Crystal  Symmetry  Functional  Formation enthalpy [eV/atom]  measured
SnF4  I4/mmm  optB86b-vdW  -2.47  formation enthalpy = -1188 kJ/mol (298.15 K)
Tb2Cu7Ga3  P2/m  DFT (r2SCAN)  -0.38  -
Pb2HgF6  Immm  DFT (r2SCAN)  -2.25  -
YNiIr2B2  Cmmm  DFT (r2SCAN)  -0.70  -
Rh3Si2Te4  P21/c  r²SCAN+rVV10  -0.52  -
BaPbTeO6  P312  r²SCAN+rVV10  -1.70  -
Na3MgSbTe  P4/nmm  r²SCAN+rVV10  -0.86  -
CsAsO2  Pbcm  DFT (r2SCAN)  -1.62  -
KAgPtCl6  R3  r²SCAN+rVV10  -1.08  -
D03 PrMg3  -  DFT (r2SCAN)  -0.15  formation enthalpy = -46.7 kJ/mol
CsSrPd3Sb3  C2/m  r²SCAN+rVV10  -0.71  -
InGaTeO6  P312  DFT (r2SCAN)  -1.61  -
YPtGe2  Immm  DFT (PBEsol)  -0.94  -
La3Ti2N6  I4/mmm  DFT (r2SCAN)  -1.63  -
NiBN  P-3m1  DFT (r2SCAN)  -0.73  -
HgCd2F6  P-3m1  r²SCAN+rVV10  -2.24  -